Simulation summary

aqueous reaction in which HF breaks the Ge-Ge bond of the Ge model cluster Ge(GeH3)(OH)2-GeH3, explicit solvation by 6 further H2O, 1 mol dm⁻³ etchant, direct mechanism involving no adduct, as an alternative to the lowest route found by ωB97M-V/C-PCM//B3LYP-D4 (remark: this method missed its lab check; ωB97M-V's barriers for Ge and SiGe are far above those from measured etch rates) -> Gibbs energy barrier at 25 °C (largest rise from the reactants or any minimum reached first) 132.1 kJ/mol
adsorbed CH3NH splitting into adsorbed CH3 and NH on θ-CuAl2(101) (Al/Cu-terminated) by optB88-vdW//rev-vdW-DF2 (remark: the same calculation in rev-vdW-DF2 missed its lab check) -> activation barrier from the adsorbed reactant 1.98 eV
reactant complex of the gas-phase oxidative addition Rh(hfac)(CO) + SiH2Cl2 → RhH(SiHCl2)(hfac)(CO), singlet; hfac: hexafluoroacetylacetonate by PW6B95-D3(BJ)//ωB97X-D3(BJ) (remark: not checked against measurements) -> enthalpy at 298 K relative to the separated reactants -106.5 kJ/mol
GaP (F-43m), C on P's site at the P core of the 30° Shockley partial, Burgers vector 1/6⟨112⟩, line along ⟨110⟩, glide plane (111), core structure: glide set, with its core atoms paired along the line, one defect per 15.4 Å of line by r²SCAN -> distance from C to its nearest atom (at the core, charge -1) 1.99 Å, Löwdin charge of C (at the core, charge -1) -0.78 e, distance of its best site from the core's centre (charge -1) 4.0 Å, excess Voronoi volume of its best site in the clean core (charge -1) -5.2 %
amorphous In-Zn-O with In:Zn = 1:5, O atom (neighbours Zn at 2.00 Å (which has 4 O), Zn at 2.00 Å (4 O), Zn at 2.06 Å (4 O), Zn at 2.08 Å (3 O), Zn at 2.20 Å (4 O); 4.05 Å from the defect) at an O vacancy holding one H (charge 0; as H on metal; the missing O was bonded to 1 In and 3 Zn; nearest metals Zn at 1.7 Å, Zn at 2.0 Å, Zn at 2.2 Å, In at 2.7 Å and Zn at 3.2 Å) by HSE06 on r²SCAN geometries (remark: a learned potential made the glass) -> net s spin on the atom (in its PAW sphere) 0.006 electrons, net p spin on the atom (in its PAW sphere) 0.083 electrons
In-Ga-Zn oxide (amorphous, 4:2:3 metal atomic ratio), O atom (bonded to 3 In; 3.11 Å from the defect) at an O vacancy with one H 2.7 Å away (charge -1; as H on metal; the missing O was bonded to 1 In, 1 Ga and 1 Zn; the metals nearest to the vacant site are Zn at 1.8 Å, In at 1.8 Å, In at 2.8 Å, In at 2.9 Å and Ga at 3.1 Å) by r²SCAN (remark: not checked against measurements; a learned potential made the glass; metals trap two of the electrons, and in HSE06 such forms are almost never as stable as charge +1; without the cell's charged background, about 0.2 eV higher per unit of positive charge; with the core hole its sign may differ) -> initial-state O 1s binding-energy shift (relative to its element's mean in the defect-free film) -0.33 eV, initial-state O 1s binding-energy shift (relative to the same atom without the defect) -0.15 eV
theta-alumina (C2/m, No. 12), substitutional N on the O site paired with an Al-site vacancy, charge -2, spin 1, on the Al site with 4 O at a mean 1.77 Å and the O site with 3 Al at a mean 1.83 Å, about Cs symmetry, nucleus: Al with 6 O at 1.81 to 2.08 Å, part of the defect, 6.33 Å from the atom with the most spin by PBEsol on HSE06 geometries -> quadrupole coupling eQVzz/h of ²⁷Al -11.4 MHz, net spin on the atom (in its Voronoi cell) 0.000 electrons
alpha-quartz germanium dioxide, substitutional P on the Ge site paired with a Ge-site vacancy, charge -1, atom: P with 4 O at 1.47 to 1.60 Å, part of the defect by r²SCAN ΔSCF (remark: such values missed their lab check, which had only other elements) -> core-level P 2p binding-energy shift (relative to P on Ge's site at charge +1) -2.84 eV, initial-state part of the P 2p shift (relative to P on Ge's site at charge +1) -2.87 eV, final-state (screening) part of the P 2p shift (relative to P on Ge's site at charge +1) 0.03 eV
gaseous S(OH)(OtBu)⁺, doublet, cation of: (tert-butoxo)(hydroxo)sulfur by ωB97X-D3(BJ) -> zero-point energy 3.832 eV
the reaction NH3* → NH2* + H* on Mo(321) precovered with 6.3 I per nm², 1.11 nm² cell by rev-vdW-DF2 (remark: this method missed its lab check on clean surfaces' barriers; the barrier may be too high, as the path starts above the reactants' lowest state; the layer rearranges into a higher form than its reference, and a lower one may exist; any barrier to entering the layer is left out) -> energy of the transition state relative to the gas-phase reactant 0.04 eV
bare Ag(111), ordered monolayer of the phosphonic acid C2H7O3P (R-PO(OH)2 → RPO3H* + ½ H2, R = ethyl), 4.63 molecules per nm², 1 per cell by rev-vdW-DF2 (remark: this kind of calculation missed its lab check) -> monolayer thickness (from the uncoated surface's top atom to the molecules', not counting H) 5.1 Å
monoclinic ZrO2 (P21/c), Cl on O's site next to F on O's site, charge +1, spin 1/2, on the O site with 3 Zr at a mean 2.09 Å and the O site with 3 Zr at a mean 2.09 Å, about C1 symmetry, nucleus: Zr with 7 O at 2.05 to 2.28 Å, 3.18 Å from the atom with the most spin by DD-PBE0 on HSE06 geometries (remark: hardly checked against measurements for such a metal; the orbital term is left out, and may be large; the isotropic part lacks core polarization) -> axial ⁹¹Zr hyperfine coupling b (A∥ = a + 2b) -4.09 MHz